Computed values

With hybrid DFT (HSE06), we obtain for a threefold-coordinated Si atom with one dangling bond and three C neighbours, near the interface between SiO2 and 4H-SiC(1-100) (0.2 Å into the 4H-SiC from interface 1, total charge 0, reaction: Si• + HF → Si-F + H) (remark: one path at one site in one model; the released atom ends up bonded, not free; a higher saddle may be missing; not checked against measurements) a saddle-point energy relative to the neutral dangling bond and HF at infinite separation of 0.60 eV.